Computed values

With HSE06 hybrid DFT, we obtain for interstitial B near the interface of HfO2/SiO2 on Si(001) (model 2) (0.0 Å into the amorphous SiO2 from interface 3, the second interface of SiO2 with HfO2, bonded to 2 O at charge +3, bonded to 2 Hf + 1 O at charge -1) (remark: one site in one model; this method missed its lab check) an isotropic B-11 hyperfine coupling of the atom with the most spin (charge state 0) of 23.5 MHz.